Simulation summary

DD-PBE0 on HSE06 geometries predicts that a nitrogen atom occupying an oxygen lattice site adjacent to a magnesium vacancy (N_O–V_Mg) in MgO in Fm-3m (charge -2, spin 1/2, about C4v symmetry, nucleus: Mg with 5 O at 2.05 to 2.18 Å and 1 N at 2.09 Å, 2.09 Å from the atom with the most spin, mean of 4 alike) (remark: the isotropic part lacks core polarization) has an isotropic HFCC of magnesium-25 of 3.98 MHz and a ²⁵Mg axial hyperfine parameter b (A∥ = a + 2b) of -0.23 MHz.
DD-PBE0 on HSE06 geometries predicts that a magnesium atom occupying a silicon lattice site adjacent to an oxygen vacancy (Mg_Si–V_O) in alpha-quartz SiO2 in P3_221 (charge +1, spin 1/2, about C1 symmetry, nucleus: Mg with 3 O at 1.80 to 1.96 Å, part of the defect, 1.96 Å from the atom with the most spin) (remark: HSE06, which gave the structure, may spread the hole too far; the isotropic part lacks core polarization) has an isotropic HFCC of magnesium-25 of 3.46 MHz and a ²⁵Mg axial hyperfine parameter b (A∥ = a + 2b) of -0.31 MHz.